1. MgSnO₂ in No. 129: r²SCAN+D3(BJ)-ATM relative energy vs. Imma ordering -35.12 meV atom⁻¹